With HSE06@PBE, we obtain for the (010) surface plane of SiGeO$_4$ in Cmmm (12.4 Å film) a valence band maximum below the vacuum level of 9.2 eV.
With HSE06, we obtain for an atomically thin sheet of Sb$_2$OTe$_2$ in C2/m (2 layers) a valence band maximum below the vacuum level of 4.9 eV.
With PBE, we obtain for the (11$\bar{2}$0) surface plane of rhombohedral NaNbO$_3$ in R3c (5.4 Å film) a valence band maximum below the vacuum level of 5.6 eV.
Calculations on the (010) surface of SnGeO4 in P21212 (10.2 Å film) with HSE06@PBE yield a valence band maximum below the vacuum level of 8.8 eV.
With HSE06@PBE, we obtain for the (110) surface of zinc-blende AlP in F-43m (15.5 Å film) a valence band maximum below the vacuum level of 6.2 eV.
With PBE0@PBE, we obtain for the (010) surface plane of MgSn$_2$O$_3$ in P2$_1$/m (8.0 Å film) a valence band maximum below the vacuum level of 5.6 eV.
With WC, we obtain for the (010) surface plane of beta-Li$_5$AlO$_4$ (9.6 Å film) a valence band maximum below the vacuum level of 4.8 eV.
Calculations on the (11$\bar{2}$0) surface plane of Ga$_2$AsSb in P3m1 (10.6 Å film) with PBEsol yield a valence band maximum below the vacuum level of 4.8 eV.
With HSE06@PBE, we obtain for the (010) surface plane of ZnGeN$_2$ in P2$_1$/c (6.4 Å film) a valence band maximum below the vacuum level of 6.8 eV.
With PBE+D3, we obtain for a sheet of Sb4Se3Te3 in Pm (3 layers) (remark: doubtful) a valence band maximum below the vacuum level of 5.2 eV.
With HSE06@PBE, we obtain for a sheet of InGaSeTe in Cm (3 layers) (remark: doubtful) a valence band maximum below the vacuum level of 5.3 eV.
With r²SCAN, we obtain for the (11$\bar{2}$0) surface plane of CsLuS$_2$ in R$\bar{3}$m (6.0 Å film) a valence band maximum below the vacuum level of 4.0 eV.
Calculations on a sheet of ReVS3Te in Pmn21 (1L) with PBE+rVV10L (remark: doubtful) yield a valence band maximum below the vacuum level of 4.7 eV.
Calculations on a thin film exposing the (11$\bar{2}$0) face of MgZnO$_2$ (about 8 Å thick ({110} on the underlying cubic axes), with Hg for the outermost Zn) with PBE+D3(BJ) yield a valence band maximum below the vacuum level of 4.9 eV.
With r²SCAN, we obtain for the (010) surface plane of Ge$_5$Si in Imm2 (12.1 Å film, hydrogen-capped) a valence band maximum below the vacuum level of 4.5 eV.
With rVV10, we obtain for an atomically thin sheet of BP in P6$_3$/mmc (4 layers) a valence band maximum below the vacuum level of 5.2 eV.
With PBEsol, we obtain for the (001) surface plane of KO$_4$Br in I4$_1$/a (6.5 Å film) a valence band maximum below the vacuum level of 7.6 eV.
Calculations on the (11$\bar{2}$0) surface plane of In$_2$Ga$_3$PAs$_4$ in R3m (4.1 Å film) with r²SCAN yield a valence band maximum below the vacuum level of 5.5 eV.
Calculations on a sheet of AlOF in Pmmn (1 layer) with r²SCAN+D4 yield a valence band maximum below the vacuum level of 8.4 eV.
With LDA, we obtain for the (110) surface plane of HfSiO$_4$ in I4$_1$/amd (7.0 Å film) a valence band maximum below the vacuum level of 8.1 eV.
With PBE0@PBE, we obtain for the (010) surface of monoclinic Ga2S3 in Cc (9.5 Å film) a valence band maximum below the vacuum level of 7.2 eV.
Calculations on the (001) surface plane of YSc$_2$N$_3$ in Immm (9.8 Å film) with PBE yield a valence band maximum below the vacuum level of 3.6 eV.
Calculations on the (10-10) surface of SnC in P63mc (12.3 Å film, hydrogen-capped) with vdW-DF-C09 yield a valence band maximum below the vacuum level of 4.5 eV.
With PBE+D3(BJ), we obtain for a sheet of HfPt3S3Se5 in Pm (2 layers) (remark: doubtful) a valence band maximum below the vacuum level of 5.1 eV.